DFT results

According to DFT (r2SCAN), monoclinic Zn2VO3(PO4) (Cm) has an electrons per atom (filled shells, O 2p) of 5.0 and a band centre from the valence band top (filled shells, O 2p) of -2.99 eV.
According to DFT (r2SCAN), Cu2PSe3 (Imm2) has a states at the Fermi level per eV per atom of its element (Cu 3d) of 0.28, a states at the Fermi level per eV per atom of its element (P 3p) of 0.11 and a states at the Fermi level per eV per atom of its element (Se 4p) of 0.25.
According to r²SCAN+U shifted to the HSE06 gap, monoclinic RbCr(C2O4)2·2H2O (C2/m) has a refractive index at 589 nm (at 23° from a) of 1.44, a refractive index at 589 nm (along b) of 1.57 and a refractive index at 589 nm (at 21° from c) of 1.77.
According to DFT (r2SCAN), orthorhombic zinc monoarsenide (Imm2) has a resistivity times mean free path along worst axis of 88.4 ×10⁻¹⁶ Ω m².
According to r²SCAN+rVV10, cubic Sr8ON4 (F-43m) has a bulk modulus of 46 GPa.
At the DFT (r2SCAN) level, Ni2Pt3Ag (P-3m1) shows an electrons per atom (filled shells, Ni 3d) of 8.7, a band centre from the Fermi level (filled shells, Ni 3d) of -2.31 eV, an electrons per atom (filled shells, Pt 5d) of 9.0, a band centre from the Fermi level (filled shells, Pt 5d) of -3.59 eV, an electrons per atom (filled shells, Ag 4d) of 9.8 and a band centre from the Fermi level (filled shells, Ag 4d) of -4.83 eV.
At the r²SCAN+rVV10 level, Y2BiS (R-3m) shows an energy of formation of -1.6 eV per atom.
At the r²SCAN shifted to the HSE06 gap level, monoclinic cesium copper fluoride Cs2Cu3F8 (C2/m) shows an onset of direct absorption at 1 per μm of 5.29 eV, a computed onset above band gap of 0.80 eV, an onset of direct absorption at 10 per μm of 5.32 eV, a direct absorption at 589 nm of 0.00 per μm and an efficiency of an ideal solar cell 0.5 μm thick by direct absorption of 0.0 %.